Calculated properties

PBE predicts that Hf4Ti3C3N4 [I4mm] has a volumetric mass density of 9.996 g/cm^3, a mean nearest-neighbour distance of 2.174 Å, a lattice parameter a of 3.185 Å, a length of lattice vector c of 31.09 Å and a mean distance between the titanium site and the 6 closest atoms of 2.232 Å.
PBE predicts that rock salt VN has a volumetric mass density of 6.166 g/cm^3, a mean nearest-neighbour distance of 2.060 Å, a lattice parameter a of 4.120 Å and a mean distance between the vanadium site and the 6 closest atoms of 2.060 Å. Experimentally, it has a density of 6.11 g/cm³ (cubic) and a = 4.13 Å (NaCl type).